Calculated properties

RPBE predicts that BeTe (F-43m, No. 216) (under (111)[11-2] shear, all other stress components relaxed) (remark: not checked against measurements; another distortion may set in much earlier) has an engineering shear strain γ_m corresponding to the stress maximum of 45.5 %.

r2SCAN predicts that a free-standing (112) slab, 0.66 nm thick, of NbP (I41md, No. 109) (6 atomic planes, asymmetric terminations, Nb-terminated upper surface with an ordered array of 3.4 Cl adatoms per nm², 300 K, current parallel to [1-10]) (remark: not checked against measurements; magnetic here, unlike the bulk, perhaps spuriously; functionals differ widely on its moments) has a ballistic conductance per width G/W at -0.2 eV relative to the Fermi level of 1.87 G₀/nm, a ballistic conductance per width G/W at -0.1 eV relative to the Fermi level of 1.97 G₀/nm, a ballistic conductance per width G/W at +0.1 eV relative to the Fermi level of 2.33 G₀/nm and a ballistic conductance per width G/W at +0.2 eV relative to the Fermi level of 2.35 G₀/nm.

HSE06 gives interstitial O near the interface of amorphous HfO2 on amorphous In3GaZn2O8 (5.1 Å into the amorphous HfO2 from interface 1, bonded to 3 Hf + 1 O at charge +2, bonded to 3 Hf at charge -2) (remark: one site in one model; a metastable level; the defect moves or rebonds away from this site; this method missed its lab check; includes rebonding) a mass-weighted distortion ΔQ (0/-1) of 8.2 amu^½ Å.

r2SCAN on HSE06 geometries gives the Si–Mn complex (Si_Ga–Mn_Ga) in hexagonal GaN (charge +1, spin 2, about Cs symmetry, nucleus: Ga with 4 N at 1.93 to 2.01 Å, 3.13 Å from the atom with the most spin, mean of 2 alike) a ⁶⁹Ga quadrupole coupling constant of 13.7 MHz and a spin density integrated over the atom's Voronoi cell of 0.005 electrons.

RPBE + transition-state theory with a kT/h prefactor gives a Si dangling bond (backed by three Si, a centre of the Pb family) near the interface of SiO2 on strained Si0.75Ge0.25(110), lattice-matched in-plane to Si (0.7 Å into the Si0.75Ge0.25 from interface 2, total charge 0, reaction: Si-H + H2O → Si-OH + H2) (remark: one path at one site in one model; the bonds that change differ from those named; the reactants have a lower arrangement; not checked against measurements) a log10 of the forward rate constant (s⁻¹) from the ZPE-corrected barrier at 125 °C of 1.1 and a log10 of the forward rate constant (s⁻¹) from the ZPE-corrected barrier at 400 °C of 6.2.

r2SCAN with HSE06 band edges gives a Re atom occupying an Al lattice site in normal spinel MgAl2O4 (remark: spin-orbit coupling matters here, and is left out; less sure for a partly filled d or f shell; a charge may not be stable; an unsure finite-size correction; the carriers may be the host's own; the host's gap may be too narrow) a (+4/+3) CTL above the VBM of 0.12 eV and a (+4/+3) CTL below the CBM of 7.06 eV.

r2SCAN gives a Ga atom (bonded to 4 O; 3.84 Å from the defect) at two interstitial H from a split H2 (charge 0; as one H on metal and a hydroxyl; the metals nearest to either H are In at 1.9 Å, Zn at 2.4 Å, Zn at 2.4 Å, Zn at 2.5 Å and Zn at 2.5 Å) in amorphous 2:1:2 indium-gallium-zinc oxide (remark: not checked against measurements; a learned potential made the glass; with the core hole its sign may differ) an initial-state gallium 1s core-electron binding energy minus its mean value in the film without defects of 0.12 eV and a change in the atom's initial-state Ga 1s binding energy on introducing the defect of 0.00 eV.

TASK gives a Ga vacancy near the HfO2/GaAs(110) interface (depth 1.1 Å into GaAs from interface 2 (bottom GaAs(110)/HfO2 interface), bonded to 3 As and 1 O) (remark: one site in one model; the defect moves or rebonds away from this site; the same calculation in HSE06 missed its lab check) a U_eff (q = 0) of 0.39 eV.

HSE06 on r2SCAN geometries gives an O atom (bonded to 1 In, 1 Ga and 1 Zn; 3.23 Å from the defect) at an O vacancy with one H 3.7 Å away (charge -1; as H on metal; the missing O was bonded to 1 In, 1 Ga and 2 Zn; the metals nearest to the vacant site are Zn at 1.6 Å, In at 2.0 Å, In at 2.2 Å, Zn at 2.3 Å and Ga at 3.0 Å) in amorphous 4:2:3 indium-gallium-zinc oxide (remark: such values missed their lab check; a learned potential made the glass; it may ionize in a larger cell; metals trap two of the electrons, and in HSE06 such forms are almost never as stable as charge +1) a C_Q (e²qQ/h) of ¹⁷O of 6.06 MHz.

B3LYP-D4/C-PCM gives the third transition state in the aqueous cleavage of the Ti-O bond of Ti(OH)3-OTi(OH)3 (a cluster model of TiO2) by HF2⁻ (6 further explicit waters, etchant at 1 mol/L, a path on which the metal first binds the new group; at this point: Ti-O breaks) a Ti-O bond distance (bond to the leaving group) of 3.068 Å and an imag. freq. (abs. value) of 45 1/cm.

BEEF-vdW on rev-vdW-DF2 geometries predicts that an ordered monolayer of the amine C6H7N (R-NH2 → RNH2*, R = phenyl) on bare Ir(111) surface (remark: not checked against measurements; a thicker slab probably binds a little more strongly; a small difference, which magnifies errors; at one density or more, not every molecule is bonded to the surface) has a ΔE_rxn per additional molecule for a coverage change from 3.93 to 4.49 nm⁻² (exothermic if negative) of -0.9 eV and a ΔE_rxn per additional molecule for a coverage change from 4.49 to 5.24 nm⁻² (exothermic if negative) of -0.6 eV.

r2SCAN on PBEsol geometries predicts that randomly placed Ni atoms on Co sites in CoSi2 (Fm-3m) (5.8 per 100 lattice sites, or 17% of the Co sites) has a DOS at E_F of 0.27 states/(eV atom).

RPBE//r2SCAN+rVV10 predicts that the ligand transfer F* + AlCl(CH3)2 → Cl* + AlF(CH3)2, which hands Cl to a top Ni atom (originally bonded to 5 F) on NiF2 (110) surface (1.20 nm² surface cell) (remark: not checked against measurements; the ligand ends on another atom) has a reaction energy from the most strongly bound state found to the separated products of 1.07 eV.

LAK on r2SCAN geometries predicts that an O atom (bonded to 1 In and 2 Zn; 2.88 Å from the defect) at an O vacancy holding two H (charge +2; as one H on metal and a hydroxyl; the missing O was bonded to 4 Zn; nearest metals Zn at 1.8 Å, Zn at 2.1 Å, Zn at 2.7 Å, Zn at 2.9 Å and Ga at 3.5 Å) in amorphous 1:3:6 indium-gallium-zinc oxide (remark: such values missed their lab check; a learned potential made the glass) has a C_Q (e²qQ/h) of ¹⁷O of 4.29 MHz.

r2SCAN gives an O atom (bonded to 4 In at 2.14 to 2.22 Å) in amorphous ternary oxide containing indium and zinc in a mole ratio of 2 to 1 (undefected host, quenched structure no. 4) (remark: such values missed their lab check; a learned potential made the glass) a C_Q (e²qQ/h) of ¹⁷O of -1.46 MHz and an EFG tensor asymmetry of 0.57.

r2SCAN gives an O vacancy–H complex in the interface region of Al2O3 on the As-terminated (001) surface of In0.5Ga0.5As (in amorphous Al2O3, 1.0 Å from interface 1, where the upper (001) face of In0.5Ga0.5As, terminated by As, meets Al2O3) (remark: one site in one model; includes a wider rearrangement of the stack; not checked against measurements) a ΔE_rxn for passivation at E_F = (E_C + E_V)/2 of In0.5Ga0.5As (molecular H2 reservoir, negative = exothermic) of 0.81 eV.

HSE06 ΔSCF on r2SCAN+rVV10 geometries predicts that a C atom (bonded to 2 O and C) of intact adsorbed EtCOOH on bare Ge(100) p(2×2) surface with tilted dimers (adsorbate coverage of 0.78 per nm²) (remark: less sure, as electrons probably drifted into a level that the hole pulls down) has a C 1s binding energy (referenced to the vacuum level of the adsorbate-free surface, calibrated to one measured line) of 293.56 eV.

HSE06 predicts that S on O's site next to interstitial H in α-quartz SiO2 (P3221) (in its lowest form at each charge) (remark: not checked against measurements) has a lowest eigenvalue of the elastic dipole tensor in charge state -1, with the Fermi level at the VBM (positive for lattice expansion) of 4.5 eV, a middle eigenvalue of the elastic dipole tensor, charge state -1, E_F at the valence band maximum (positive for lattice expansion) of 6.8 eV and a maximum eigenvalue of the elastic dipole tensor P_ij for q = -1 and E_F = E_VBM (positive = expansive) of 9.6 eV.

optB86b-vdW on r2SCAN geometries gives Ta diffusion by exchange with a vacancy in Mo3Si (Pm-3n, No. 223) (Mo-substitutional, in a pair with V_Mo, rich limits at Δμ_i = 0 or zero vacancy formation energy, whichever is reached first, without other compounds) (remark: the same calculation in r2SCAN missed its lab check; an upper bound; diffusion in real samples may be far faster) an activation energy of diffusion with equilibrium vacancies, Mo-rich of 5.24 eV and an activation energy of diffusion with equilibrium vacancies, Si-rich of 4.84 eV.

r2SCAN gives Re on Si's site in NbSi2 (P6222) (remark: not checked against measurements) a dissolution energy of Re with elemental bulk Re and Si as reference states of 2.57 eV.

HSE06 gives the vacancy–P complex (V_Si–P_Si) in beta-SiC (3C polytype, charge 0, spin 3/2, about Cs symmetry, nucleus: C with 1 P at 1.75 Å and 2 Si at 1.86 Å, 3.4 Å from the atom with the most spin) a ¹³C Fermi contact term a of 45.0 MHz, a ¹³C anisotropic hyperfine parameter b (A∥ = a + 2b) of 11.6 MHz, a spin density integrated over the atom's Voronoi cell of 0.385 electrons, an atomic s spin population ρ_s (PAW sphere) of 0.025 electrons and a local p-channel spin population (PAW-sphere projection) of 0.200 electrons.

transition-state theory with Eckart tunneling on ωB97M-V//ωB97X-D3(BJ) gives the vapor-phase conversion of SiHBr3 and AlH3 into SiH2Br2 and AlH2Br by exchange of ligands (remark: not checked against measurements; overstated, as the saddle lies below the reactants) a log10 per-collision reaction probability (HPL, 100 °C) of -5.8, a log10 per-collision reaction probability (HPL, 200 °C) of -5.5, a log10 per-collision reaction probability (HPL, 300 °C) of -5.3 and a log10 per-collision reaction probability (HPL, 400 °C) of -5.1.

HSE06-D3(BJ)//r2SCAN+rVV10 gives the reaction Si-H* + Ta(NtBu)(NEt2)3 → Si-Ta(NtBu)(NEt2)2* + HNEt2 (ligand exchange on a hydrogen-ended surface) on H:Si(100)-2×1 with both atoms of every dimer singly terminated (1.18 nm² supercell) (remark: not checked against measurements) a binding energy of the reactant to the surface (negative if bound) of -1.13 eV, a ΔE_rxn (separated reactants → separated products) of -0.34 eV, an energy of reaction ΔE_r at the most favourable site studied (reactants and products both separated) of -0.77 eV, a reaction energy from isolated reactants to adsorbed products (before desorption) of -0.78 eV and a desorption energy of the gaseous byproduct of 0.44 eV.

r2SCAN predicts that a Ga atom (bonded to 4 O; 2.47 Å from the defect) at an O vacancy holding two H (charge +2; as one H on metal and a hydroxyl; the missing O was bonded to 3 Ga; nearest metals Ga at 1.8 Å, Ga at 1.8 Å, Ga at 2.5 Å, Ga at 3.3 Å and Ga at 3.4 Å) in amorphous ternary oxide containing gallium and zinc in a mole ratio of 5 to 1 (remark: such values missed their lab check; a learned potential made the glass) has a gallium-71 quadrupolar coupling C_Q of -20.7 MHz and an EFG tensor asymmetry of 0.55.